formula, symmetry, case, theory, remark, result
gaseous AgCl, -, name: silver monochloride, r²SCAN-D4//ωB97X-D3(BJ), not checked against measurements, adiabatic ionization energy 9.96 eV; vertical electron affinity 1.58 eV; adiabatic electron affinity 1.66 eV; anion vertical detachment energy 1.80 eV
amorphous In-Ga-Zn oxide (In:Ga:Zn = 1:1:2), -, "Zn atom (neighbours O at 1.90, 1.92, 1.94 and 2.05 Å; nearest metal Zn at 3.01 Å; 5.85 Å from the defect) at interstitial H (charge 0; as H on metal; nearest metals Zn at 1.7 Å, In at 1.8 Å, Zn at 2.7 Å, Ga at 3.3 Å and In at 3.4 Å)", LAK on r²SCAN geometries, a learned potential made the glass; the structure isn't a minimum in HSE06; the isotropic part lacks core polarization; this form is never the stable one in HSE06, isotropic ⁶⁷Zn hyperfine coupling -16.1 MHz; principal ⁶⁷Zn hyperfine value (smallest in size) -9.1 MHz; principal ⁶⁷Zn hyperfine value (middle in size) -16.9 MHz; principal ⁶⁷Zn hyperfine value (largest in size) -22.2 MHz
α-quartz SiO2, P3221, "Al on Si's site next to F on O's site, charge +1, spin 1/2, about C1 symmetry, nucleus: O with 1 Si at 1.63 Å and 1 Al at 1.70 Å, 2.62 Å from the atom with the most spin", DFT-HSE06, "HSE06, which gave the structure, may spread the hole too far", isotropic ¹⁷O hyperfine coupling a -21.5 MHz; axial ¹⁷O hyperfine coupling b (A∥ = a + 2b) -54.8 MHz; quadrupole coupling eQVzz/h of ¹⁷O 6.15 MHz; field-gradient asymmetry η 0.50; net spin on the atom (in its Voronoi cell) 0.338 electrons; net s spin on the atom (in its PAW sphere) 0.005 electrons
[CdF4]²⁻ anion in water, -, "tetrahedral coordination, spin singlet", ωB97M-V/SMD//B3LYP-D4 with no outer waters, -, Wiberg bond order from Cd to F 0.16
isolated neutral Si–Co diatomic system, -, "lowest-energy state found, with respect to the isolated atoms", scalar-relativistic Hartree-Fock, not checked against measurements, interaction energy (1.8 Å apart) 2.099 eV; interaction energy (2 Å apart) 0.351 eV
"TiCl4 adsorbed on fluorinated anatase TiO2(001), with 4.7 terminal F per nm²", -, "coverage 0.78 per nm², intact", r²SCAN+rVV10, the real surface's reconstruction is left out, deformation energy of the surface 1.59 eV; deformation energy of the adsorbate 1.60 eV; interaction energy of the deformed adsorbate and surface -4.56 eV; nonlocal dispersion term of the adsorption energy -0.55 eV; zero-point energy change on adsorption 0.03 eV; highest harmonic wavenumber of the adsorbate 630 cm-1
reaction MoH2Cp2* → MoHCp2* + H* on Mo(110) precovered with 11.4 NH per nm², -, supercell area of 1.75 nm², r²SCAN+rVV10//rev-vdW-DF2, the same calculation in rev-vdW-DF2 missed its lab check on clean surfaces' barriers, energy of the transition state relative to the gas-phase reactant 0.86 eV
non-crystalline InGaZnO4, -, "Zn atom (neighbours O at 1.89, 1.94, 1.95 and 1.99 Å; nearest metal Zn at 2.90 Å; 2.52 Å from the defect) at interstitial H (charge +1; as a hydroxyl; nearest metals In at 2.4 Å, Zn at 2.5 Å, Zn at 2.6 Å, In at 2.6 Å and Ga at 2.7 Å)", DFT-r2SCAN, "such values missed their lab check; a learned potential made the glass; the sign means little, as η is near 1", quadrupole coupling C_Q of ⁶⁷Zn -16.9 MHz; field-gradient asymmetry η 0.91